First-principles data

Cs2Pb2STe2 (C2/m), (010)-oriented surface, 10.5 Å film | PBEsol | EA: 2.40 eV
KCrS2 (P-3m1), (11-20) surface, 5.4 Å film | HSE06 | magnetization M: 0.58 μ_B/atom
Y-Sc-Cu compound YScCu (I4mm), (110)-oriented surface, 9.4 Å film | r2SCAN | work function: 3.04 eV
Rh4PtGa5 (P4/mmm), (110) surface, 6.2 Å film | GAM (remark: doubtful: it includes the strain energy of another functional's geometry) | surface energy σ: 1.48 J/m2
La3GeS2 (P-3m1), (11-20)-oriented surface, 4.2 Å film | LDA | work function: 2.83 eV
SrBeAsH (P4/nmm), neutral Sr monovacancy, 32-atom cell | r2SCAN | average nearest-neighbor outward relaxation at the defect site: 0.251 Å | maximum atomic displacement in the host lattice: 0.251 Å
BaCa2Sn (Cmcm), (001) surface, 9.0 Å film | r2SCAN | surface energy σ: 0.62 J/m2
BaCaCdAs2 (Cmc21), (110) surface, 8.6 Å film | HISS | theoretical direct gap Eg,dir: 1.495 eV